First-principles data

Pr<sub>4</sub>Sc<sub>3</sub>Rh<sub>5</sub>O<sub>18</sub> (#4) by hybrid DFT (HSE06) (remark: 4f levels left out) → calculated lowest direct bandgap 2.54 eV
Eu<sub>3</sub>MgSi<sub>2</sub>O<sub>8</sub> (#15) by r2SCAN, quasi-harmonic to first order → r²SCAN orientation-averaged coefficient of linear thermal expansion at 300 K 12.3 ppm/K, mean α<sub>L</sub> (r²SCAN, 300–1000 K) 13.5 ppm/K, mode-averaged Grüneisen parameter at 300 K calculated with the r²SCAN functional 1.66, thermal pressure coefficient αK_T at 300 K calculated with r²SCAN 3.98 MPa/K
La<sub>3</sub>Ge<sub>3</sub>I<sub>2</sub> (#12) by r2SCAN+rVV10 → calculated bandgap energy 0.00 eV
CsGeBr<sub>2</sub>Cl (#63) by r2SCAN+rVV10 with independent particles and HSE06's gap → high-frequency dielectric constant ε<sub>∞</sub> in the independent-particle approximation 4.46, Abbe number 11.6, polarization anisotropy of the absorption onset 0.71 eV, theoretical maximum solar cell efficiency for a film 500 nm thick 2.1 %, linear absorption coefficient at a wavelength of 589 nm 0.00 per μm
zirconium trisulfide (#11) by DFT (r2SCAN) → atomic volume 21.7 Å3/atom
I-copper tungsten selenide by DFT (r2SCAN) → conduction-band effective mass 2.11 m₀
TaNbTe<sub>2</sub>I<sub>2</sub> (#8), gap: HSE06, wavelength: 1064, thickness: 500 by an independent-particle absorption spectrum (r2SCAN+rVV10, shifted to HSE06's gap) → calculated optical absorption edge minus bandgap 0.05 eV
K<sub>2</sub>Na<sub>2</sub>Se<sub>3</sub>S<sub>3</sub> (#4) by r2SCAN+rVV10 → atomic volume 25.2 Å3/atom